Computed values

Calculations on the band of the bend of CH bonded to two C and Ru (mixed with the skeletal bend at Ru bonded to 10 C; skeletal bend at CH bonded to two C and two Ru; the 6th highest in wavenumber of 6 such; one mode per cell) at the reacting site after the step RuCp2 → C10H9Ru* + H* (RuCp2 dissociates at a C-H bond of a ring) on bare Ru(0001) (1.0 nm² cell) with DFT-PBEsol (remark: not checked against measurements; the product may have lower forms) yield an IR intensity per cell with the field normal to the surface of 0.1 km/mol.
Calculations on substitutional P on the Si site neighboring substitutional Sn on the Si site in low quartz (silica) (charge 0, spin 1/2, about C1 symmetry, nucleus: P with 4 O at 1.49 to 1.55 Å, part of the defect, 3.19 Å from the atom with the most spin) with DD-PBE0 on HSE06 geometries yield a spin-up minus spin-down electron count in the atom's Voronoi cell of 0.004 electrons.
Calculations on substitutional N on the O site neighboring substitutional N on the O site in hexagonal lanthanum oxide (charge +4, at a 4-fold site of O, Ci but nearly C2h symmetry, atom: one of the defect's two N, with 1 N and 4 La as neighbours) with DFT (r2SCAN) yield a largest wavenumber from the one-atom partial Hessian (rest of the lattice frozen) of 1594 cm^-1, a second-highest vibrational wavenumber from the single-atom partial Hessian (all other atoms frozen) of 361 cm^-1 and an Einstein wavenumber along the softest principal axis (all other atoms fixed) of 142 cm^-1.
With optB88-vdW//rev-vdW-DF2, we obtain for NO adsorbed on the η2-phase CuAl (001) surface, Al/Cu-terminated, in the b < c < a cell setting (slab area 1.23 × 10⁻¹⁴ cm² per cell) (remark: not checked against measurements; the surface itself rearranges; at best metastable in rev-vdW-DF2) a mean adsorption energy per adsorbate at 5.7 per nm² (negative values mean binding) of -2.80 eV.
Calculations on an In atom (bonded to 6 O; 2.79 Å from the defect) at interstitial H (charge +1; as a hydroxyl; nearest metals Zn at 2.2 Å, Zn at 2.5 Å, In at 2.6 Å, In at 2.6 Å and In at 2.8 Å) in indium zinc oxide (amorphous, 1 In per 2 Zn) with DFT (r2SCAN) (remark: such values missed their lab check, which had only other elements; a learned potential made the glass; the sign means little, as η is near 1) yield a ¹¹⁵In C_Q of 163 MHz and an EFG asymmetry parameter η of 0.96.
With HISS, we obtain for H_i in the interfacial region of SiO$_{2}$ on Si(111) (position 3.4 Å into a-SiO$_{2}$ from interface 1, 1 O nearest neighbours at charge +1, 1 Si nearest neighbours at charge -1, E$_{F}$ at the top of the Si valence band, chemical potential set by H$_{2}$ molecules) (remark: one site in one model; its rebonding leaves an atom further out short of a bond; the H stays a proton, with its electrons on the stack's own atoms; not checked against measurements) an E$_{form}$(q = 0) of 2.07 eV.
Calculations on a beryllium divacancy in α-beryllium oxide (lowest-energy configuration for each charge state) with hybrid DFT (HSE06) (remark: the spin is unsure; not checked against measurements) yield a (−/2−) CTL above the VBM of 2.44 eV, a pressure coefficient of the (-1/-2) charge transition level with respect to the valence band edge of 11 meV/GPa and a shift per unit pressure of the (-1/-2) trap depth measured from the conduction band edge, E$_{C}$ − E$_{T}$ of 39 meV/GPa.
With r2SCAN+rVV10//rev-vdW-DF2, we obtain for the reaction TiF4* + SiI3* → TiF3* + SiFI3* on Si-terminated C49-TiSi2(021) (axes a < c < b) (remark: this method puts whole depositions too far uphill; the surface itself rearranges; an adsorbate has partly split) a reaction energy E$_{rxn}$, non-interacting separate adsorbates of -0.10 eV.
With r2SCAN with HSE06 band edges, we obtain for substitutional Bi on the Ga site in AlGa$_{3}$P$_{4}$ (P$\bar{4}$3m) (ordered alloy) (remark: such peaks were too low in GaN) a luminescence peak if a centre of charge +1 captures an electron radiatively of 1.04 eV.
With DD-PBE0 on HSE06 geometries, we obtain for substitutional C on the O site neighboring substitutional Ca on the Zr site in monoclinic zirconia (P2$_{1}$/c) (charge -1, spin 1/2, on the O site with 3 Zr at a mean 2.09 Å, about C1 symmetry, nucleus: Ca with 6 O at 2.21 to 2.42 Å, part of the defect, 2.99 Å from the atom with the most spin) a calcium-43 NQCC of -3.70 MHz and a spin-up minus spin-down electron count in the atom's Voronoi cell of 0.000 electrons.
With hybrid DFT (HSE06), we obtain for substitutional Se on the O site in monoclinic hafnium oxide (charge +1, spin 1/2, on the O site with 3 Hf at a mean 2.08 Å, about C1 symmetry, nucleus: Se with 2 O at 2.44 to 2.55 Å and 4 Hf at 2.49 to 2.91 Å, part of the defect and with the most spin) (remark: this charge is never the stable one; the isotropic part lacks core polarization; in a test radical the isotropic part was over 25% off the all-electron value) an isotropic part of the ⁷⁷Se hyperfine interaction of 12.9 MHz and an anisotropic ⁷⁷Se hyperfine coupling constant b (A∥ = a + 2b) of 324 MHz.
With DFT (r2SCAN), we obtain for an O atom (bonded to 1 Ga and 2 Zn; 2.42 Å from the defect) at interstitial H (charge -1; as H on metal; nearest metals Zn at 1.6 Å, Ga at 1.8 Å, Ga at 2.9 Å, Zn at 3.1 Å and Zn at 3.2 Å) in amorphous Ga-Zn oxide (Ga:Zn = 2:1) (remark: not checked against measurements; a learned potential made the glass; usually not the lowest form at this charge; without the cell's charged background, about 0.2 eV higher per unit of positive charge; with the core hole its sign may differ) an initial-state O 1s binding energy relative to the average for oxygen in the defect-free film of -0.82 eV and an initial-state O 1s core-level binding energy shift relative to the same atom in the defect-free structure of -0.38 eV.
With r2SCAN+rVV10, we obtain for the band of the rock of CH3 bonded to N (the 2nd highest in wavenumber of 3 such; 2 modes per cell) at the reacting site after the step SiMe3(NMe2) → SiMe3* + NMe2* on pristine (0001) face of beta-Si$_{3}$N$_{4}$ (computational cell 1.5 nm² in area) (remark: not checked against measurements; the product may have lower forms) an IR intensity per cell with the field normal to the surface of 0.2 km/mol.
Calculations on the recoil ejection of WH from the surface of H-modified W(110) (7.1 H nm⁻² added to the bare surface) (WH kicked as a unit along the outward surface normal, shared ligands included, 10 W-W, 2 W-H and 2 H-W surface bonds, W 1.07 Å below the topmost atom, 0.85 nm² supercell, T = 0 K, one 11.43 eV recoil trajectory, fragment taken as the kicked atoms with whatever ligands clung to them, less any lost) with r2SCAN molecular dynamics yield a vertical rise of the escaping fragment at 167.08 fs of 3.51 Å, a vertical rise of the escaping fragment at 215.22 fs of 4.00 Å and a vertical rise of the escaping fragment at 267.94 fs of 4.51 Å.
Calculations on HCl adsorbed on Si-terminated CoSi2(111) precovered with 5.4 N per nm² (1.12 nm² cell) with r2SCAN+rVV10//rev-vdW-DF2 (remark: the same calculation in rev-vdW-DF2 missed its lab check on clean surfaces; the surface itself rearranges; the layer rearranges into a lower form than its reference; an adsorbed state may be short-lived; only a state on top of the layer, and a chemisorbed one may have been missed; may include a further rebuilding of the surface; the layer is metastable) yield a surface binding energy of the adsorbate, E$_{b}$ (negative if bound) of -0.23 eV.
With r2SCAN+rVV10 on rev-vdW-DF2 geometries, we obtain for an ordered monolayer of the thiol C18H38S (R-SH → RS* + H*, R = octadecyl, H* on a surface anion) on bare rutile GeO2(110) (remark: this kind of calculation missed its lab check; sensitive to the slab's thickness; at one density or more, not every molecule is bonded to the surface; at one density or more, protons moved, so the layer isn't quite the equation's product) a packing density with the lowest energy per molecule among 2.8, 3.74 and 4.2 of 2.80 molecules/nm².
Calculations on Cl migration by the interstitial mechanism in RhSi (Pnma) (at rest Cl takes a site of Si and pushes that atom out, in the fastest direction, along [010], under 1 bar each of HCl and H2, as if the solution stayed dilute and no compound formed) with RPBE + harmonic transition-state theory on rescaled r2SCAN geometries and vibrations (remark: not checked against measurements; the small cell strains the saddle, raising its energy; one hop wasn't confirmed by a DFT saddle, so a barrier may be higher) yield a log₁₀ of the permeability Φ (atoms m⁻¹ s⁻¹) at 100 °C of -78.4, a log₁₀ of the permeability Φ (atoms m⁻¹ s⁻¹) at 400 °C of -35.8 and a log₁₀ of the permeability Φ (atoms m⁻¹ s⁻¹) at 800 °C of -15.9.
With PBEsol ΔSCF on r2SCAN geometries, we obtain for substitutional Sr on the Hf site neighboring substitutional Ti on the Hf site in HfZrO$_{4}$ (HZO) (Pc) (polar orthorhombic phase, Hf and Zr in alternate (001) planes, charge -2, atom: O with 1 Ti at 1.79 Å, 1 Zr at 2.20 Å and 1 Sr at 2.45 Å, 1.8 Å from the defect) (remark: such values missed their lab check) an oxygen 1s core-electron binding energy minus its value at the same site in the defect-free lattice of -0.37 eV and an O 1s XPS chemical shift vs. the mean of all oxygen sites in the defect-free crystal of -0.60 eV.
Calculations on dissolved Sc in NbAl3 (I4/mmm) (rich limits set by the pure elements or spontaneous vacancies, ignoring other compounds) with DFT (r2SCAN) (remark: this method missed its lab check) yield a Nb-rich equilibrium activation enthalpy of diffusion via V_Al, with its most stable site as the zero of energy of 3.12 eV and an equilibrium E$_{a}$ for Al-vacancy-assisted diffusion from the ground-state site, Al-rich of 5.60 eV.
With RPBE, we obtain for a supported Sb_5 cluster on bare RuO$_{2}$(110) (adsorption only, no surface reaction) (remark: the same calculation in r2SCAN+rVV10 missed its lab check; the slab's magnetism may be an artefact) a total energy difference, heaped or upright configuration minus flat-lying configuration of 0.56 eV.
With r2SCAN+rVV10, we obtain for a zero-bias junction of FE Hf$_{0.5}$Zr$_{0.5}$O$_{2}$(001) (Pca2_1) with O-terminated IrO$_{2}$(100) on both sides (8 cation planes thick, ordered alloy, rutile IrO2 strained to fit the film, abrupt single-domain model, polarization counted from cubic fluorite, with 1/2 O added and 1/2 H added for each outermost cation at its top interface, polarized away from the top interface, planes counted from the interface that the polarization points away from) (remark: not checked against measurements) a DOS at the Fermi level in cation layer 7 of 0.0029 per eV per cation and a DOS at the Fermi level in cation layer 8 of 0.048 per eV per cation.
Calculations on La on Si's site in diamond cubic Si (Fd-3m) (in the growth that favours it most, with chemical potentials relative to the elements of -2.09 eV for La and 0 eV for Si) with r2SCAN with HSE06 band edges (remark: not converged with the cell's size; not checked against measurements) yield a charge-state +2 formation energy (E$_{F}$ at the VB maximum) of 4.11 eV.
With PBEsol on HSE06 geometries, we obtain for substitutional S on the C site neighboring substitutional Ti on the Si site in 4H-silicon carbide (P6$_{3}$mc) (4H polytype, q = +1, S = 1/2, kk configuration on C and Si sites, near-Cs symmetry) (remark: not fully relaxed) a total carbon spin population of 0.17 electrons, a total sulfur spin population of 0.04 electrons, a total silicon spin population of 0.21 electrons and a total titanium spin population of 0.57 electrons.
With PBEsol on rescaled r2SCAN geometries, we obtain for P bound to the C vacancy in WC (tungsten carbide) (P$\bar{6}$m2) (remark: not checked against measurements; the small cell strains the interstitial, raising its energy) a log10 of the vacancy-to-host-atom ratio at which half of the phosphorus is trapped at 100 °C of -99.6, a log10 of the vacancy-to-host-atom ratio at which half of the phosphorus is trapped at 400 °C of -55.0 and a log10 of the vacancy-to-host-atom ratio at which half of the phosphorus is trapped at 800 °C of -34.3.